1. MgCaSiS4 (Pnma): DFT (r2SCAN) energy of formation -1.55 eV per atom
2. GdSbO2Br2 (P4mm): r²SCAN+rVV10 energy of formation -2.17 eV per atom
3. NaRuAs (P4/nmm): r²SCAN+rVV10 energy of formation -0.47 eV per atom
4. cubic FeBaO3: r²SCAN+U energy of formation -2.16 eV per atom
5. ZrNiS2 (P2/m): DFT (r2SCAN) energy of formation -1.35 eV per atom
6. Mg4YPr (P4/nmm): DFT (r2SCAN) energy of formation -0.13 eV per atom
7. cristobalite-type BPO4: DFT (r2SCAN) energy of formation -2.48 eV per atom
8. Hf3K2Se6 (C2/m): DFT (PBE) energy of formation -1.35 eV per atom
9. CsLi4GaO4 (C2): DFT (r2SCAN) energy of formation -1.92 eV per atom
10. BaPtSe2O6 (C2/m): DFT (r2SCAN) energy of formation -1.35 eV per atom
11. GaMgRbF6 (F-43m): DFT (r2SCAN) energy of formation -3.25 eV per atom
12. Mg3PCl3 (Pm-3m): r²SCAN+rVV10 energy of formation -1.68 eV per atom